Simulation summary

| Crystal | System | Method | Shortest distance from the molecule's H to the surface's W [Å] | Precursor Hf height relative to the top of the undisturbed layer (highest heavy atom) [Å] | net Bader charge of the adsorbed molecule [e] |
|---|---|---|---|---|---|
| bare W(110) surface | (cyclopentadienyl)tris(dimethylamido)hafnium adsorbed on a full inhibitor layer of 2,2,6,6-tetramethyl-3,5-heptanedione (enol) (bound by Hthd → C11H19O2* + ½ H2; 1.3 per nm²), 1.48 nm² supercell | r2SCAN+rVV10 | 3.06 | 2.2 | -0.01 |